Calculated properties

At the PBEsol on HSE06 geometries level, the complex formed by Cl at the C position and interstitial F in 4H-carborundum (4H host, -1 charge state, spin-1/2 center at the carbon h site, symmetry close to C1) shows a net spin magnetization summed over all C sites of 0.32 electrons, a net spin magnetization summed over all Cl sites of 0.02 electrons, a net spin magnetization summed over all F sites of 0.00 electrons and a net spin magnetization summed over all Si sites of 0.65 electrons.